With r2SCAN, we obtain for an O atom (bonded to 4 Zn; 3.92 Å from the defect) at interstitial H (charge -1; as a hydroxyl; nearest metals Zn at 2.5 Å, Zn at 2.5 Å, Zn at 3.3 Å, Zn at 3.4 Å and Zn at 3.6 Å) in amorphous GaZnO_x (Ga/Zn = 1/5) (remark: such values missed their lab check; a learned potential made the glass; it may ionize in a larger cell; metals trap two of the electrons, and in HSE06 such forms are almost never as stable as charge +1) a quadrupole coupling C_Q of ¹⁷O of 1.75 MHz and a field-gradient asymmetry η of 0.49. Calculations on H interstitial defect in the vicinity of the orthorhombic Hf0.5Zr0.5O2(100)/a-Al2O3 interface (0.2 Å into the orthorhombic Hf0.5Zr0.5O2 from interface 2, bonded to 1 O at charge +1, bonded to 1 Al at charge -1, Fermi level at the VBM of orthorhombic Hf0.5Zr0.5O2, against H2 molecules) with HISS (remark: one site in one model; its depth differs with its charge; not checked against measurements) yield a formation energy (charge -1) of 5.29 eV.